Calculations on a freestanding ZrO2 membrane with (001) faces and 6 cation layers, derived from the polar oIII polymorph (Pca2_1) (P ∥ c, 1×2 supercell of area 53 Å², 2 OH⁻/H⁺ adsorbate pairs on the +/− polar faces, 1 Sr on Zr sites plus 1 V_O, dopants in the first cation layer at the + face) with r²SCAN+rVV10 (remark: not checked against measurements) yield a solution energy E_sol referenced to NaCl-type SrO and monoclinic ZrO2 of -1.188 eV per Sr.

Calculations on a free-standing (001) film of 6 cation layers cut from polar orthorhombic (Pca21) Hf0.5Zr0.5O2 (polar axis c, Hf and Zr in alternate planes, 1×2 cell, with 2 × (OH⁻ added on the positive face and H⁺ added on the negative face), doped with 1 Sr for Hf and 1 O vacancy per 53 Å² cell, dopants in the outermost cation layer at the polarization's negative face) with r²SCAN+rVV10 (remark: not checked against measurements) yield a solution energy E_sol referenced to NaCl-type SrO and monoclinic HfO2 of -1.528 eV per Sr.